Calculated properties

At the transition-state theory on r2SCAN+rVV10 (no better than guessing on published processes) level, the initial uptake of tetrakis(dimethylamido)hafnium after the inhibitor acetylacetone (enol) (100 Pa; a full layer wherever it stays) on TiN(111) bearing a full monolayer of O on the next N sites, one third of them capped with H, vs. amorphous HfO2 at 6.7 OH/nm² (precursor partial pressure 10 Pa) (remark: this method missed its lab check on sticking probabilities; first steps on ideal surfaces, not a film's selectivity; one patch of a glass that a learned potential made; the limits are for a further step that takes 1 s or no time; this approach missed its lab check on selectivity; uptake on HfO2 may be too low; uptake on oxidised TiN is rough) shows a lower limit of log10 of the uptake rate on oxidised TiN over that on HfO2 at 150 °C of 14.0, a lower limit of log10 of the uptake rate on oxidised TiN over that on HfO2 at 250 °C of 13.3, a lower limit of log10 of the uptake rate on oxidised TiN over that on HfO2 at 350 °C of 12.8, an upper bound on log10(rox-TiN/r_HfO2) at 150 °C of 20.8, an upper bound on log10(rox-TiN/r_HfO2) at 250 °C of 21.5 and an upper bound on log10(rox-TiN/r_HfO2) at 350 °C of 21.6.